Simulation summary

SnCuBa in P-6m2, no. 187 by DFT-PBEsol => crystallographic density D_x 6.122 g cm⁻³, mean nearest-neighbour distance 2.915 Å, unit-cell parameter a 4.455 Å, length of lattice vector c 5.043 Å, average of the 3 shortest interatomic distances from the Cu site 2.572 Å
GaNiMn in I4mm, no. 107 by DFT-PBEsol => crystallographic density D_x 8.552 g cm⁻³, mean nearest-neighbour distance 2.486 Å, unit-cell parameter a 2.688 Å, length of lattice vector c 9.857 Å, average of the 14 shortest interatomic distances from the Ni site 2.665 Å